First-principles data

amorphous HfO₂ with 6.7 OH per nm², then with OH replaced by F at 5.0 per nm², recoil ejection of HfF from the surface, HfF kicked as a unit along the outward surface normal, shared ligands included, bound by 5 Hf-O and 1 F-Hf bonds, Hf 4.36 Å below the topmost atom, 1.19 nm² supercell, T = 0 K / r2SCAN molecular dynamics (remark: not checked against measurements; may be off, as the trajectory didn't conserve energy well; a learned potential made the glass) / estimated final outward KE of escaped HfF₂O following a recoil of 26.71 eV: 0.59 eV